{"compound": "Y5C3As", "space_group": "Cmcm", "method": "r2SCAN", "cell volume per atom [A^3/atom]": 19.5}
{"compound": "Sc-Pd-Pt-Ga compound Sc2Pd3PtGa2", "space_group": "Pn-3m", "method": "r2SCAN", "cell volume per atom [A^3/atom]": 15.9}